First-principles data

A free-standing 2D crystal of monoclinic V2Pt3Se5Te5 in Cm (2 layers) was studied in r²SCAN+D3(BJ), where its average DOS within approximately ±0.2 eV of the Fermi level equals 0.199 states/eV per atom, its spin polarization around the Fermi energy equals 30.42 % and its maximum site-projected spin moment equals 1.374 μ_B.

Within rVV10, substitutional Te on the vanadium site (Te_V) in 1T-VS2 (25% Te) is found to have an average DOS within approximately ±0.4 eV of the Fermi level of 0.432 states/eV per atom, a spin polarization around the Fermi energy of 67.45 %, a cell spin magnetic moment of 3 μ_B and a maximum site-projected spin moment of 1.036 μ_B.

Na2CdSiSeS3 in Cm was studied in PBEsol, where its volume equals 21.1 Å³ per atom.

Within HSE06, trigonal RbGaPH(11-20) in P3m1 (7.9 Å film) is found to have a film thickness measured between the outermost atomic centers of 7.860 Å and a minimum atomic pair distance r_min of 1.607 Å.

Within optPBE-vdW, orthorhombic Mn4GaGe in Cmcm is found to have an average DOS within approximately ±0.4 eV of the Fermi level of 1.095 states/eV per atom, a spin polarization around the Fermi energy of -25.61 % and a maximum site-projected spin moment of 3.225 μ_B.

A sheet of Pt2SSe3 in P21/m (2 layers) was studied in rVV10, where its VBM depth below vacuum equals 5.31 eV.

A (11-20) film of KPtF6 (about 7 Å thick, with Cl for the outermost F) was studied in PBEsol, where its work function φ equals 6.92 eV.

Within HSE06, a (110) thin film of Pd8Te (about 12 Å thick, with Cu for the outermost Pd) is found to have an average DOS within approximately ±0.2 eV of the Fermi level of 0.335 states/eV per atom.